First-principles data

ZrNiPdSi2 (space group I-4m2) was studied in DFT (PBEsol), where its incompressibility equals 180 GPa.

Hf3MoCo2Ge3 (space group Amm2) was studied in r2SCAN meta-GGA, where its incompressibility equals 182 GPa.

Within MACE-MPA-0 (machine-learned potential), MnFe2PdPt2 (space group P4mm) (remark: not the ground state) is found to have an incompressibility of 180 GPa.

Ti2Au2C (space group R-3m) was studied in MACE-MPA-0 (machine-learned potential), where its incompressibility equals 121 GPa.